Calculated properties

At the LC-ωPBE level, ordered Mg0.5Zn0.5Se (Pmn2_1) (remark: doubtful: it includes the strain energy of another functional's geometry) shows a ΔE vs. Pmc21 order of 0.312 meV per atom.